Calculated properties

Compound, Symmetry, Case, Method, Result
Zn5SeTe4, "I-4m2, tetragonal", -, r²SCAN+SOC, calculated min. direct gap 1.318 eV
FrSeO2F, P21/m, "(010) surface, 13.2 Å film", sX-LDA, calculated min. direct gap 4.860 eV
Ga2SiS (110) surface, "I-42d, tetragonal", 5.9 Å thick film, BEEF-vdW, calculated min. direct gap 0.392 eV
SbTeBr, "P3m1, trigonal", -, HSE06+D3(BJ), calculated min. direct gap 1.250 eV; hole eff. mass (directional harmonic avg.) 0.808 m_0